{"formula": "Mn2SnF8", "sg": "C2/m", "xc": "r²SCAN+U", "field gradient Vzz (Mn) [×10²¹ V/m²]": -3.57, "field gradient's asymmetry (Mn)": 0.46, "quadrupole coupling size (Mn) [MHz]": 28.5, "highest NQR line (Mn) [MHz]": 8.23, "field gradient Vzz (Sn) [×10²¹ V/m²]": -4.43, "field gradient's asymmetry (Sn)": 0.94}
{"formula": "Sr2InAlTe5", "sg": "Cmc21, orthorhombic", "xc": "r²SCAN+rVV10", "quadrupole coupling size (Al) [MHz]": 2.46, "highest NQR line (Al) [MHz]": 0.664}